Calculated properties

Ga<sub>2</sub>SbB<sub>2</sub>P<sub>5</sub> [No. 8] by DFT-LDA -> computed energy band gap 0.0 eV
Tl<sub>3</sub>SCl [No. 12] by DFT (r2SCAN) (remark: doubtful: it includes the strain energy of another functional's geometry) -> E<sub>f</sub> -0.7 eV per atom
TaWGeSi<sub>3</sub> [No. 99], ε<sub>biax</sub> = -1.6% in the (100) plane by AM05 -> N(E) within ~0.2 eV of E<sub>F</sub> 0.233 states/eV per atom
HfCuGa [No. 71] by r2SCAN+SOC (remark: doubtful: it includes the strain energy of another functional's geometry) -> E<sub>f</sub> -0.4 eV per atom